Calculated properties

Manganese incorporated on the hafnium sublattice in monoclinic HfO2 (-2 charge state with 5 unpaired e⁻) was studied in HSE06, where its distance from Mn to O (the nearest O) equals 2.08 Å, its stretching force constant between Mn and O (the nearest O) equals 3.9 eV/Å², its distance from Mn to O (the 2nd nearest O) equals 2.10 Å, its stretching force constant between Mn and O (the 2nd nearest O) equals 3.1 eV/Å², its distance from Mn to O (the 3rd nearest O) equals 2.20 Å and its stretching force constant between Mn and O (the 3rd nearest O) equals 1.2 eV/Å².
Within r²SCAN, manganese incorporated on the gallium sublattice in β-Ga2O3 (Ga_oct site, q = 0, total spin moment 4 μB per defect) is found to have a distance from Mn to O (the 4th nearest O) of 2.04 Å, a stretching force constant between Mn and O (the 4th nearest O) of 3.6 eV/Å², a distance from Mn to O (the 5th nearest O) of 2.07 Å, a stretching force constant between Mn and O (the 5th nearest O) of 3.7 eV/Å², a distance from Mn to O (the 6th nearest O) of 2.21 Å and a stretching force constant between Mn and O (the 6th nearest O) of 1.0 eV/Å².